DFT results

PBE+D3(BJ) gives Hg3CdI3Br5 (No. 25) a mean bond length at the Br site for 2-fold coordination of 2.682 Å.
PBEsol predicts that ordered AuBr0.75Cl0.25 (No. 44) has a mean bond length at the Br site for 2-fold coordination of 2.406 Å.
PBE+D3(BJ) predicts that As4S2Se2BrCl3 (No. 6) has a mean bond length at the Br site for 2-fold coordination of 2.798 Å and a mean bond length at the Cl site for 2-fold coordination of 2.669 Å.